DFT results

Within HISS, the (110) facet of Zr4CrZn3 (space group #123) (11.6 Å film) (remark: doubtful) is found to have an electron work function of 4.17 eV.
Within hybrid DFT (HSE06), a neutral Zn-on-Sn antisite (Zn_Sn) (site 1 of 3) in Ca2AgZn3Sn4 (space group #115) (30-atom cell, from the pure elements) (remark: doubtful: it includes the strain energy of another functional's geometry) is found to have a defect formation enthalpy ΔHf of -0.12 eV.
Within DFT (r2SCAN), Hg at the Ag position (Hg_Ag) (site 2 of 2) in MgAg2SnSe4 (space group #82) (1 in 8) is found to have a ΔE_sub of 0.70 eV.
Within TPSS, a neutral missing Ti atom (Va_Ti) (site 2 of 2) in Ti2VMo5N4 (space group #25) (24-atom cell) is found to have a density of states within about 0.4 eV of the Fermi energy of 0.599 states/eV per atom.
Within DFT (PBEsol), W substituting for Pd in MoSi2-type Ti2Pd (space group I4/mmm) (1 in 9) is found to have a density of states within about 0.4 eV of the Fermi energy of 0.830 states/eV per atom.
Within DFT (PBEsol), Ge2Si5C (space group #82) is found to have a stiffness matrix element C44 of 89.41 GPa, a Poisson's ratio (Hill) of 0.224, a calculated Vickers hardness (empirical relation) of 10.92 GPa, an aggregate compressional wave velocity VP of 7.595 km/s, a vt (polycrystal) of 4.531 km/s and a ΘD (elastic) of 574.7 K.
Within r²SCAN+rVV10, Pd at the Mo position (Pd_Mo) in α-molybdenum trioxide (25% Pd) is found to have a total spin magnetic moment of the cell of 2.056 Bohr magnetons and a maximum site-projected spin moment of 0.866 Bohr magnetons.
Within PET-OMAD-S (machine-learned potential), the (010) facet of ordered W0.5Mo0.5Ge2 (space group #65) (16.4 Å film) is found to have a surface energy of 1.63 J/m^2.
Within hybrid DFT (HSE06), Ga6P5As (space group #5) is found to have an E_form of -0.51 eV atom⁻¹.
Within r²SCAN+rVV10, the (110) facet of VCo4Al5 (space group #123) (4.0 Å film) is found to have a density of states within about 0.2 eV of the Fermi energy of 0.828 states/eV per atom.
The (010) facet of Ga4N2PAs (space group #8) (8.8 Å film) was studied in MS-B86bl, where its CBM depth below vacuum equals 4.32 eV.
Within r²SCAN+D3(BJ)-ATM, neutral interstitial H (H_i) in MgY3Sc3Se8 (space group #166) (30-atom cell, from the pure elements) is found to have a defect formation enthalpy ΔHf of 0.26 eV.
The (10-11) facet of Pt3Ag2 (space group #166) (9.6 Å film) was studied in DFT (r2SCAN), where its electron work function equals 4.99 eV.
Within LDA+U, the (001) facet of LiCrGe2O6 (space group #15) (5.1 Å film) is found to have a maximum site-projected spin moment of 2.855 Bohr magnetons.
Within DFT (r2SCAN), Br at the S position (Br_S) in lautite (CuAsS) (1 in 8) is found to have a lattice parameter a of 11.54 angstrom, a unit cell dimension b of 3.758 angstrom, a c-axis length of 5.487 angstrom, an average nearest-neighbor distance at the 4-coordinate dopant site of 2.634 angstrom and a ΔV/V (per-atom volumes) of 2.923 %.
In3N2P (space group Imm2) was studied in DFT (PBEsol), where its calculated bandgap energy equals 0.00 eV.